[r2SCAN+rVV10] isolated Mo adatom on Co(0001) with 25% Ru in the top layer (remark: not checked against measurements; the added element's arrangement is assumed): Ea for hopping along the fast-diffusion direction = 0.286 eV
[ωB97M(2)//PBE0-D3(BJ)] the gas-phase reaction [Ba(NEt2)2]2 → 2 Ba(NEt2)2 (remark: not checked against measurements): 298 K dissociation enthalpy = 200.7 kJ mol⁻¹
[r2SCAN] Zn-substituted wurtzite Al0.67Sc0.33N, 18.8% on cation sites, with 6.25% of N sites vacant to compensate, zero external stress, random alloy modelled by one Al23Sc16Zn9N45 SQS: longitudinal bulk acoustic wave velocity along the c axis, open circuit = 7.42 km/s
[ωB97M-V/C-PCM//B3LYP-D4] aqueous-phase hydrolytic Si–Br bond scission facilitated by HF in the Si(SiH3)3–Br cluster representing a halogen-etched Si surface, plus 3 explicit H2O, etchant conc. 1 M, proceeding associatively (remark: this method missed its lab check; rough, as its top isn't a saddle): ΔG‡ at 25 °C (maximum rise in G from the reactants or any prior on- or off-path minimum) = 45.6 kJ mol⁻¹, log10 of the per-bond transition state theory rate in s⁻¹ at 25 °C in 1 M etchant = 4.8
[r2SCAN] HfO2:Ca (3.12 cat%) in the monoclinic P21/c phase with compensating V_O on 1.56% of sites, epitaxially strained to the (111) plane of the polar phase at +2% biaxial strain, in its own lowest-energy orientation, single Hf31CaO63 SQS (remark: not checked against measurements): energy difference from the polar Pca2_1 film, E − E_film(Pca2_1) = -13.2 meV per formula unit
[r2SCAN with spin–orbit coupling + Boltzmann transport with a constant relaxation time] SnAuY (P63mc, #186), geometry optimized at the r²SCAN level (remark: the same calculation in r2SCAN missed its lab check on Hall coefficients for a constant mean free path; the mean Hall coefficient's sign depends on the scattering that is assumed): 295 K ordinary Hall coeff. (low field, B along a, − for electrons, + for holes) = 138 ×10⁻¹⁰ m³/C, 295 K low-field ordinary Hall coefficient (B along c, electrons negative, holes positive) = 210 ×10⁻¹⁰ m³/C, low-field ordinary Hall constant at 295 K, averaged over field directions (positive if hole-like) = 162 ×10⁻¹⁰ m³/C
[HSE06] P substituting for the Si atom at a dangling-bond site (three C back bonds) near the interface between SiO2 and the polar faces of 4H-SiC, in the 4H-SiC, 0.8 Å away from interface 1 with SiO2, Si face (0001) (remark: one site in one model; not checked against measurements): passivation reaction energy (negative if exothermic) exchanging atoms with black P and Si (Fermi level at mid-gap of 4H-SiC) = -0.07 eV
[PBE0-D3(BJ)] the gas-phase reaction HfCp(NMe2)3 → HfCpH(NMe2)2 + MeN=CH2 (remark: not checked against measurements): reaction enthalpy at 298 K = 188.3 kJ mol⁻¹, reaction entropy at 298 K and 1 bar = 171 J/(mol K)
[r2SCAN] layered hexagonal GaN (held flat) where O fills 12.5% of the anion sites and compensating vacancies fill 4.17% of the cation sites, unstrained Ga46N42O6 supercell (remark: not checked against measurements): a lattice parameter = 3.306 Å, lattice parameter c = 4.688 Å
[ωB97M-V//r2SCAN+rVV10] amorphous SiO2 with 4.1 OH per nm², reaction [C4H7O2]* + Hf(NMe2)4 → NMe2* + [C4H7O2]Hf(NMe2)3 (Hf(NMe2)4 = tetrakis(dimethylamido)hafnium) at a full inhibitor layer of butanoic acid (bound by nPrCOOH + OH* → C4H7O2* + H2O; 3.4 per nm²), 1.45 nm² cell (remark: not checked against measurements; an unconfirmed saddle; one patch of a glass that a learned potential made; the slab has a lower form): transition-state energy relative to the separated reactants = 0.40 eV, activation energy Ea referenced to the adsorbed state = 1.37 eV
[rev-vdW-DF2//r2SCAN+rVV10] GaF3(01-12) at its fivefold site, ligand transfer F* + AlCl(CH3)2 → Cl* + AlF(CH3)2, which hands Cl to a top Ga atom (originally bonded to 5 F), 2.01 nm² cell (remark: not checked against measurements): adsorption energy before reaction (negative if bound) = -2.00 eV
[transition-state theory on r2SCAN+rVV10] Ti(0001) whose terrace holds 5.1 Cl atoms per nm², etch step *TiCl + *Cl → TiCl2(g) (the Ti is an adatom, and takes Cl from the terrace), A = 1.19 nm² per surface cell (remark: not checked against measurements; r2SCAN+rVV10's magnetism here may be an artefact; the products lie above the transition state; the saddle may be that of another motion): log10 of the first-order rate constant k (s⁻¹) for crossing the barrier at 25 °C = 8.4, log10 of the first-order rate constant k (s⁻¹) for crossing the barrier at 250 °C = 10.0, log10 of the first-order rate constant k (s⁻¹) for crossing the barrier at 600 °C = 10.9
[HSE06 (partly with r2SCAN force constants) + T-matrix and Boltzmann transport] diamond cubic Si (Fd-3m), Y on Si's site, charge -1, Y relaxed off the site, no free-carrier scattering (remark: the same calculation in r2SCAN missed its lab check on dopants that give free carriers; from a small supercell, whose images affect the defect strongly; rough, as an atom is too loosely held to be harmonic): lattice heat conductivity for 1 × 10¹⁷ defects per cubic centimetre at room temperature = 172 W m⁻¹ K⁻¹, phonon thermal conductivity at room temperature and a defect density of 1 × 10¹⁸ cm⁻³ = 160 W m⁻¹ K⁻¹, phonon thermal conductivity at room temperature and a defect density of 1 × 10¹⁹ cm⁻³ = 113 W m⁻¹ K⁻¹, κL at room temperature with 1 × 10²⁰ defects/cm³ = 42.9 W m⁻¹ K⁻¹
[ωB97M-V//ωB97X-D3(BJ)] gaseous MnCl(CO), name: carbonylchloromanganese (remark: spin-contaminated; the ion may have a lower form): ΔE_relax (anion, neutral geometry → anion geometry) = 0.11 eV
[r2SCAN] amorphous indium zinc oxide with an atomic In:Zn ratio of 1:3, 11 O atoms (those within 4 Å of the defect) at an O vacancy (charge +2; the missing O was bonded to 1 In and 4 Zn; nearest metals Zn at 2.0 Å, Zn at 2.0 Å, In at 2.3 Å, Zn at 2.8 Å and Zn at 2.9 Å) (remark: not checked against measurements; a learned potential made the glass; without the cell's charged background, about 0.2 eV higher per unit of positive charge): average O 1s XPS binding-energy shift (initial-state approximation, referenced to the same atoms without the defect) = 0.16 eV
[HSE06 on r2SCAN geometries] amorphous indium zinc oxide with an atomic In:Zn ratio of 1:1, Zn atom (bonded to 4 O; 3.13 Å from the defect) at an O vacancy holding one H (charge +1; as H on metal; the missing O was bonded to 4 In; nearest metals In at 2.1 Å, In at 2.2 Å, In at 2.8 Å, Zn at 3.2 Å and In at 3.2 Å) (remark: such values missed their lab check; a learned potential made the glass; includes a lasting rearrangement of the glass): zinc-67 quadrupolar coupling C_Q = 20.6 MHz
[HSE06//r2SCAN+rVV10] rearranged form of bare β-Si3N4(0001), after replacing 2 N by 3 O at 4.0 places per nm², reaction 2 N(surface) + 3 H2O(g) → 3 O(surface) + 2 NH3(g), A = 1.50 nm² per surface cell (remark: not checked against measurements; a rebuilt layer, which a real surface needn't reach; its edge-sharing tetrahedra may be unusually reactive): avg. reaction energy, zero to current coverage = -5.33 eV, average reaction energy from 2.7 per nm² to this coverage = -5.40 eV
[r2SCAN with spin–orbit coupling + Boltzmann transport with a constant mean free path] Au2TiAl (Fm-3m), r2SCAN structure (remark: not checked against measurements; the lattice has imaginary phonons at 295 K in one or more functionals): three-axis average of the transverse orbital MR at a field-mean free path product of 100 T nm = 0.31 %, three-axis average of the transverse orbital MR at a field-mean free path product of 1000 T nm = 6.2 %, orbital LMR at B × MFP = 100 T nm (mean of three axes) = 0.19 %, orbital LMR at B × MFP = 1000 T nm (mean of three axes) = 4.8 %
[r2SCAN-D4//ωB97X-D3(BJ)] gaseous ReBr5⁺, doublet, cation of: rhenium pentabromide: change in electronic energy from doublet to quartet = 0.49 eV
[rev-vdW-DF2] bilayer of α-In2Se3 (fourfold side down) in AbBcA BcCaB stacking, site order: bottom to top, uppercase = anion (remark: not checked against measurements; rough, as the gap is nearly or fully closed; a layer's own planes slip at some shifts, so it may keep its form only by symmetry): potential step ΔV (upper minus lower vacuum) = -1905.7 mV, interlayer shear mode frequency in the rigid-layer approximation = 13.9 1/cm, rigid-layer breathing mode frequency = 20.6 1/cm
[transition-state theory with Eckart tunneling on ωB97M-V//ωB97X-D3(BJ)] the gas-phase protolysis TaBr5 + CH3OH → Ta(CH3O)Br4 + HBr (remark: this method missed its lab check on rates; overstated, as the saddle lies below the reactants): log₁₀ of the rate coefficient in cm³ molecule⁻¹ s⁻¹ at 100 °C in the high-pressure limit = -12.9, log₁₀ of the rate coefficient in cm³ molecule⁻¹ s⁻¹ at 200 °C in the high-pressure limit = -13.2, log₁₀ of the rate coefficient in cm³ molecule⁻¹ s⁻¹ at 300 °C in the high-pressure limit = -13.3, log₁₀ of the rate coefficient in cm³ molecule⁻¹ s⁻¹ at 400 °C in the high-pressure limit = -13.3
[r2SCAN+rVV10//rev-vdW-DF2] surface reaction cyclo[CH2CHCHCHCHCHCHCH](ads) → cyclo[CHCHCHCHCHCHCHCH](ads) + H(ads) on Cu(111) (remark: the same calculation in rev-vdW-DF2 missed its lab check): Ea from the adsorbed reactant = 0.96 eV
[RPBE//rev-vdW-DF2] the reaction C2H5* → CH3CH* + H* on N/Ti-terminated TiN(100): Ea from the adsorbed reactant = 2.21 eV
[r2SCAN] an SnS-type monolayer of SnSe, at +1% biaxial strain, in a form with no polar shift, on the polar form's lattice (remark: not checked against measurements): total-energy difference E − E(polar) = 187.21 meV per 4-atom cell
[rev-vdW-DF2//r2SCAN+rVV10] chlorinated monoclinic HfO2(-111) surface at a Cl coverage of 9.2 nm⁻², reaction Hf* + 4 Cl* + 2 Htfac(g) → Hf vacancy + HfCl2(tfac)2(g) + 2 HCl(g) (tfac = trifluoroacetylacetonate) at a top Hf atom (originally bonded to 4 O and 3 Cl), A = 1.31 nm² per surface cell (remark: r2SCAN+rVV10 missed its lab check on which materials etch; includes the strain of a crowded layer; may include a rearrangement of the surface): overall reaction energy, normalised to the number of atoms removed = 0.07 eV
[rev-vdW-DF2] the reaction Ni(acac)2(g) + 2 SiH4(g) → NiSi2(s) + 2 CH3C(O)CHCCH2(g) + 3 H2(g) + 2 H2O(g), acac: acetylacetonate (remark: this method missed its lab check, putting depositions too far uphill): electronic energy of reaction = 1.96 eV, reaction free energy at 200 °C with each gas at 1 bar = -1.16 eV, reaction free energy at 300 °C with each gas at 1 bar = -1.77 eV, reaction free energy at 400 °C with each gas at 1 bar = -2.39 eV
[RPBE on rescaled r2SCAN geometries] Ru (P63/mmc, #194), freestanding 0.62-nm-diameter nanowire oriented along the [2-1-10] direction, 6 atoms/cell, 300 K, I ∥ wire axis (remark: not checked against measurements; functionals differ widely on its moments): ballistic Landauer conductance = 4.99 G₀, conductance per unit cross-section in the ballistic limit = 1.26 ×10¹⁵ S/m², ballistic G/A as a fraction of the bulk value = 0.880, relative conductivity σ/σ_bulk (constant-τ approximation, same τ for both) = 0.386, percentage of ballistic conductance carried by majority-spin electrons = 39 %
[binary-encounter-Bethe (BEB) theory on Hartree-Fock orbitals with an ωB97M-V threshold] gaseous ZnEt2(NHMe2), name: (dimethylamine)diethylzinc (remark: not checked against measurements): Maxwell-averaged electron ionisation rate coefficient ⟨σv⟩ at Te = 2 eV = 7.3e-16 m³/s, Maxwell-averaged electron ionisation rate coefficient ⟨σv⟩ at Te = 3 eV = 4.9e-15 m³/s, Maxwell-averaged electron ionisation rate coefficient ⟨σv⟩ at Te = 5 eV = 3e-14 m³/s, Maxwell-averaged electron ionisation rate coefficient ⟨σv⟩ at Te = 10 eV = 1.5e-13 m³/s
[RPBE on r2SCAN+rVV10 geometries] one Mg atom on free-standing monolayer h-BN with a four-atom hole (one B and its three neighbours) (remark: the same calculation in r2SCAN+rVV10 missed its lab check): E_ads at the most favorable site, referenced to the isolated atom, positive for binding = -0.05 eV, relative energy of the permeation transition state (reference: isolated atom) = 1.10 eV, ΔE_min (ref. adatom on pristine sheet) = 0.00 eV, energy change from an adatom on the pristine sheet to the transition state for crossing the sheet = 1.04 eV
[PBEsol] ZnLiGe (P-6m2, #187), geometry optimized at the r²SCAN level: G/A (ballistic) across (0001) = 0.209 ×10¹⁵ S/m², G/A (ballistic) across (10-10) = 0.349 ×10¹⁵ S/m², G/A (ballistic) across (11-20) = 0.342 ×10¹⁵ S/m², G/A (ballistic) across (10-11) = 0.331 ×10¹⁵ S/m²
[r2SCAN-D4//ωB97X-D3(BJ)] gas-phase protolysis Al(CH3CH(CH3)O)(CH3)2 + N2H4 → Al(NH2NH)(CH3)2 + CH3CH(CH3)OH: enthalpy of reaction at 298 K = 41.5 kJ mol⁻¹
[r2SCAN+rVV10//rev-vdW-DF2] CH2CHC* on Si-terminated TiSi(210) (cell axes b < c < a) (remark: the same calculation in rev-vdW-DF2 missed its lab check): E_form using CH4 gas and H2 gas as references = 3.41 eV